First-principles data

Calculations on IrPtCu₂Al₈ (space group P422, #89) with DFT (PBEsol) (remark: doubtful: it includes the strain energy of another functional's geometry) yield an energy of mixing from PtCuAl4 and IrCuAl4 in the I422 structure of -0.245 meV/atom.